Calculated properties

Task: estimate the PBEsol result for perovskite BaZrO3 with 2 Er for Zr and 1 O vacancy in 8 formula units (lowest arrangement found, stress-free, space group Pmm2) (remark: not checked against measurements; 4f levels left out).
Answer: calculated band gap 2.63 eV

Task: estimate the transition-state theory on HSE06-D3(BJ)//r²SCAN+rVV10 with a CCSD(T) cluster correction result for the reaction O-SiH2(NHtBu)* + NH2 → O-SiH(NHtBu)* + NH3 (hydrogen abstraction by a radical; following O-H* + SiH2(NHtBu)2 → O-SiH2(NHtBu)* + tBuNH2; the grafted Si is bonded to one O of the surface) on α-cristobalite SiO2(101) with 4.9 single silanols per nm² (1.63 nm² cell) (remark: not checked against measurements; depends by tenths of an eV on whether the radical is hydrogen-bonded; depends on whether the radical takes a hydrogen bond).
Answer: log_10 r for barrier crossing from the gas phase (r in s⁻¹ per unoccupied site, p = 1 Torr, T = 100 °C) 1.2, log_10 r for barrier crossing from the gas phase (r in s⁻¹ per unoccupied site, p = 1 Torr, T = 200 °C) 1.7, log_10 r for barrier crossing from the gas phase (r in s⁻¹ per unoccupied site, p = 1 Torr, T = 300 °C) 2.1, log_10 r for barrier crossing from the gas phase (r in s⁻¹ per unoccupied site, p = 1 Torr, T = 400 °C) 2.4, log10(k<sub>f</sub>/s⁻¹) at 100 °C starting from the adsorbed pre-reaction complex 5.5 and log10(k<sub>f</sub>/s⁻¹) at 200 °C starting from the adsorbed pre-reaction complex 7.1

Q: What does LC-ωPBE-D3(BJ)/SMD//B3LYP-D4 give for NH<sub>4</sub>⁺-assisted cleavage by F⁻ of the Si–O bond in a Si(OSiH<sub>3</sub>)<sub>2</sub>(OH)-OH cluster representing SiO<sub>2</sub> in water (extra explicit H2O: 3, etchant: 1 mol/L, preassociated, mechanism: associative) (remark: this method missed its lab check)?
A: The G<sub>rel</sub> of the 3rd TS (Si–O bond scission with H transfer, T = 25 °C, zero at isolated reactants) is 67.9 kJ mol⁻¹ and the free energy of the product complex with respect to the isolated reactants at 25 °C is 24.9 kJ mol⁻¹.

Q: What does PBEsol give for layered hexagonal phase of AlN containing zinc at 16.7% and titanium at 16.7% of the cation sites, constrained to stay flat (0% biaxial strain relative to the wurtzite phase's (0001) plane, one Al<sub>32</sub>Zn<sub>8</sub>Ti<sub>8</sub>N<sub>48</sub> SQS cell) (remark: not checked against measurements)?
A: The relative energy with respect to the wurtzite film is 293.3 meV per formula unit.

Task: estimate the RPBE//r²SCAN+rVV10 result for the initially bare monoclinic WO<sub>3</sub> (001) surface after exchanging 5.5 O nm⁻² for 2 Br apiece (simulation cell with a 1.08 nm² cross-section parallel to the surface) (remark: a rebuilt layer, which a real surface needn't reach).
Answer: ΔE<sub>vac</sub> vs. the unmodified surface (referenced to the potential deep in the slab) -0.03 eV

Q: What does optB88-vdW//rev-vdW-DF2 give for the dissociation of adsorbed HCOOH to adsorbed HCO and OH on the Ru(0001) surface with CH<sub>2</sub>CHCHCH<sub>2</sub> preadsorbed at a coverage of 2.0 nm⁻² (1.02 nm² of surface per periodic cell) (remark: not checked against measurements; an adsorbed state may be short-lived)?
A: The Δ<sub>r</sub>E for separately adsorbed species is -0.46 eV.

Q: What does r²SCAN+rVV10 with HSE06 band edges give for calcium on the molybdenum site in 2H-MoTe<sub>2</sub> (P6<sub>3</sub>/mmc)?
A: The highest stable charge state is 0.00 e and the q<sub>min</sub> (lowest stable charge state) is -2 e.

Q: What does PBEsol on r²SCAN geometries give for vacancy-mediated migration of niobium in HfN (hafnium nitride) (Fm-3m) (substitutional on the Hf site, paired with a Hf vacancy, chemical potentials limited by the elemental phases or spontaneous vacancy formation, competing compounds neglected) (remark: the same calculation in r2SCAN missed its lab check; diffusion in real samples may be far faster)?
A: The activation energy for diffusion including vacancy formation in the hafnium-rich limit is 6.61 eV and the activation energy for diffusion including vacancy formation in the nitrogen-rich limit is 4.71 eV.